orthorhombic In₅PAs₂Sb₂ [Imm2, No. 44] by DFT (PBEsol) -> lowest optical phonon frequency at Γ (imaginary shown as negative) 37.25 cm-1, orientation-averaged phonon thermal conductivity at 300 K 9.660 W/mK, directionally averaged lattice thermal conductivity at 300 K without isotope scattering 9.679 W/mK
BaSiTe3 [C2/m] by DFT-LDA (remark: doubtful) -> hole effective mass m_h* harmonically averaged over directions 0.735 mₑ
monoclinic potassium cadmium chloride K₂CdCl₄ [C2/m, No. 12] by DFT (PBEsol) -> electron band mass 0.42 mₑ
orthorhombic barium strontium calcium telluride BaSr₂CaTe₄ [Cmmm, No. 65] by HSE06 hybrid DFT -> highest Γ-point phonon frequency of the simulation cell 175.1 cm-1, formation energy referenced to the Cmmm phases of Ba₃CaTe₄ and Sr₃CaTe₄ -3.925 meV per atom
orthorhombic intermetallic BaSrPdAg [Amm2, No. 38] by r2SCAN meta-GGA -> atomic volume 31.3 Å^3/atom
orthorhombic intermetallic TiTaNi₂Al₄ [Pmm2, No. 25], -3% uniaxial strain along [001] by HSE03+SOC -> theoretical band gap E_g 0.00 eV
MgHg3SeTe3 [R3m], +1.6% biaxial strain in the (0001) plane by r²SCAN+D3(BJ)-ATM -> atomic volume 33.7 Å^3/atom
MgZrZn2 [Fm-3m] by HSE06 hybrid DFT -> E_form -0.19 eV per atom
orthorhombic strontium calcium hafnium oxide SrCaHf₂O₆ [Pmc2₁, No. 26] by HSE06 hybrid DFT -> theoretical band gap E_g 6.00 eV
tetragonal Si₃GeSn₂ [I4̄m2, No. 119], +3% biaxial strain in the (001) plane by PBEsol+SOC -> atomic volume 26.0 Å^3/atom
tetragonal Mn3Ge [I4/mmm] by CHGNet 0.3.0 (machine-learned potential) (remark: not the ground state; without LO-TO splitting) -> highest Γ-point phonon frequency 157 cm-1
tetragonal potassium gold carbide KAuC₂ [P4/mmm, No. 123] by HSE06 hybrid DFT -> theoretical band gap E_g 2.70 eV
cubic copper indium nitride Cu₆In₂N [Fm3̄m, No. 225], on the lattice of Ni6In2N by HSE06 hybrid DFT -> N(E) within ~0.2 eV of E_F 0.362 states/eV per atom
rhombohedral Zn₃CdS₃Se [R3m, No. 160], +1.5% shear strain between [0001] and [11-20] by DFT (PBEsol) (remark: without LO-TO splitting) -> highest Γ-point phonon frequency 335 cm-1
rhombohedral Zn₄Hg₂S₅Se [R3m, No. 160] by DFT (PBEsol) -> atomic volume 21.7 Å^3/atom
rhombohedral hafnium zinc nitride Hf₂ZnN [R3̄m, No. 166], +1.2% biaxial strain in the (0001) plane by r2SCAN meta-GGA -> atomic volume 15.6 Å^3/atom